First-principles data

[r2SCAN on HSE06 geometries] wurtzite gallium nitride [P6₃mc, #186], Sn incorporated on the Ga sublattice adjacent to H at an interstitial site (Sn_Ga–Hᵢ), charge +1, spin 1/2, about Cs symmetry, nucleus: N with 3 Ga at 1.95 to 1.96 Å and 1 Sn at 2.07 Å, 2.07 Å from the atom with the most spin, mean of 2 alike (remark: this charge is never the stable one; in a test radical the isotropic part was over 25% off the all-electron value): isotropic ¹⁴N hfcc = 29.2 MHz, ¹⁴N dipolar HFCC A_dip (A∥ = A_iso + 2A_dip) = 5.10 MHz
[DD-PBE0 on HSE06 geometries] w-aluminum nitride, Ga incorporated on the Al sublattice adjacent to S incorporated on the N sublattice (GaAl–SN), charge 0, spin 1/2, about Cs symmetry, nucleus: N with 4 Al at 1.86 to 1.90 Å, 3.21 Å from the atom with the most spin: isotropic ¹⁴N hfcc = 23.2 MHz, ¹⁴N dipolar HFCC A_dip (A∥ = A_iso + 2A_dip) = 1.66 MHz, ¹⁴N NQCC = -0.20 MHz, local spin population from Voronoi analysis = 0.047 electrons